Calculated properties

We ran r2SCAN on a (010)-oriented surface of monoclinic SrCoTeO5 (space group C2/c) (9.4 Å film) and found that its EA is 4.21 eV.

We ran HSE06 on a neutral Pd vacancy (next to 3 Si) in Sr3Pd3Si (space group P-1) (28-atom cell, from the pure elements) (remark: doubtful: it includes the strain energy of another functional's geometry) and found that its defect formation energy is 2.35 eV.